First-principles data

- hexagonal ZrNiCuAl in P-6m2: hybrid DFT (HSE06) density of states N(E) averaged over approximately EF ± 0.2 eV 0.497 states/eV per atom
- body-centered tetragonal tin in I4/mmm, (101)-oriented surface, 12.8 Å thick film: DFT (LDA) density of states N(E) averaged over approximately EF ± 0.2 eV 0.622 states/eV per atom
- EuPtGe3 in I4mm, (100) surface, 8.9 Å film: DFT (PBEsol) (remark: doubtful) density of states N(E) averaged over approximately EF ± 0.2 eV 1.121 states/eV per atom
- Ti2NbC, (100) surface slab, ~10 Å thick, indexed on the ordered crystal's axes: DFT (r2SCAN) density of states N(E) averaged over approximately EF ± 0.2 eV 0.995 states/eV per atom
- cubic MgYAuAg in F-43m: DFT (PBEsol) density of states N(E) averaged over approximately EF ± 0.2 eV 0.626 states/eV per atom, Fermi velocity averaged over the Fermi surface 5.900 10⁵ m/s, polycrystalline shear modulus in the Voigt-Reuss-Hill approximation 20.85 GPa, Young's modulus E in the Hill approximation 57.82 GPa, elastic tensor component C11 109.4 GPa, elastic tensor component C12 72.88 GPa
- tetragonal PuPt2Si2 in P4/nmm, (100)-oriented surface, 8.4 Å thick film: DFT (PBEsol) (remark: not the ground state) density of states N(E) averaged over approximately EF ± 0.2 eV 2.192 states/eV per atom, spin polarisation near the Fermi level 80.34 %, largest atomic spin magnetic moment 5.096 Bohr magnetons
- hexagonal CaPtGa in P-6m2, (11-20)-oriented surface, 10.7 Å thick film: DFT (PBEsol) density of states N(E) averaged over approximately EF ± 0.2 eV 0.592 states/eV per atom
- tetragonal MgNi4As2 in P42/mnm, (001)-oriented surface, 3.7 Å thick film: DFT (r2SCAN) density of states N(E) averaged over approximately EF ± 0.2 eV 0.928 states/eV per atom
- tetragonal TiMoN in P4/nmm, (100)-oriented surface, 6.1 Å thick film: MS1 density of states N(E) averaged over approximately EF ± 0.2 eV 0.888 states/eV per atom
- MoCo2, (001) film, about 8 Å thick ({0001} on the underlying hexagonal axes), with Ni for the outermost Co: HISS density of states N(E) averaged over approximately EF ± 0.2 eV 0.333 states/eV per atom, spin polarisation near the Fermi level 10.25 %, largest atomic spin magnetic moment 1.819 Bohr magnetons
- orthorhombic Ca2In3 in Fdd2, (100)-oriented surface, 10.8 Å thick film: MS-PBEl density of states N(E) averaged over approximately EF ± 0.2 eV 0.634 states/eV per atom
- Hf4Fe in I4/m, (100) surface, 11.5 Å film: HISS density of states N(E) averaged over approximately EF ± 0.2 eV 0.593 states/eV per atom, spin polarisation near the Fermi level 14.80 %, largest atomic spin magnetic moment 2.459 Bohr magnetons
- tetragonal Au8Cu in I4/mmm, (001)-oriented surface, 3.9 Å thick film: DFT (PBEsol) (remark: doubtful) density of states N(E) averaged over approximately EF ± 0.2 eV 0.328 states/eV per atom
- Zr2TiNbN4 in P4mm, (110) surface, 4.4 Å film: hybrid DFT (HSE06) density of states N(E) averaged over approximately EF ± 0.2 eV 0.475 states/eV per atom
- orthorhombic CoCrAs2 in Pmn21, (100)-oriented surface, 10.4 Å thick film: DFT (r2SCAN) density of states N(E) averaged over approximately EF ± 0.2 eV 0.469 states/eV per atom, spin polarisation near the Fermi level 18.95 %, largest atomic spin magnetic moment 3.390 Bohr magnetons
- cubic SrPtIn in P213, (001)-oriented surface, 3.5 Å thick film: r2SCAN+SOC density of states N(E) averaged over approximately EF ± 0.2 eV 0.893 states/eV per atom